Calculated properties

With DFT (PBEsol), we obtain for orthorhombic Ru₇Co in Amm2, orthorhombic (+1% strain along [001], no Poisson relaxation) a mean nearest-neighbour distance of 2.588 Å, a minimum first-shell distance around Ru of 2.577 Å and a distance from ruthenium to the furthest atom in its first coordination sphere of 2.725 Å. Experiment gives unstrained AlSb (zincblende, F-43m) a smallest direct gap of 2.22 eV (298 K, electroreflectance). Calculations on wurtzite AlSb in P63mc (+2.4% biaxial strain in the (0001) plane) with DFT (PBE) yield a theoretical Eg (direct) of 0.561 eV. With GFN1-xTB (tight binding), we obtain for HfTi3O8 in C2/m (+1.5% uniaxial strain along [010]) a conduction-band effective mass of 1.29 m_e. With DFT (r2SCAN), we obtain for a sheet of CdTeMoO6 (+1.5% uniaxial strain in its plane, at right angles to a shortest lattice vector) an energy difference ΔE with respect to the unstrained lattice of 0.026 meV/atom and a uniaxial membrane stress (negative in compression) of 0.398 N/m. With SevenNet-0 (machine-learned potential), we obtain for tetragonal In₆AlAs₇ in I-4m2, tetragonal a lowest zone-centre optic mode frequency (negative when imaginary) of 28.48 1/cm. Calculations on AuAg2Sn in Pmm2 (+0.8% biaxial strain in the (010) plane) with DFT (PBEsol) yield a distance from gold to the furthest atom in its first coordination sphere of 3.090 Å and a strain component in the direction normal to (010) of -0.858 %. Calculations on tetragonal RuCuAg in I4mm, tetragonal with DFT (PBE) yield a near-Fermi-level density of states (DOS, window half-width ≈ 0.2 eV) of 0.888 states/eV per atom and a Fermi-surface average of vF of 3.955 10⁵ m/s. With DFT (PBE), we obtain for NaCl-type strontium telluride an atomic volume of 38.0 Å3/atom.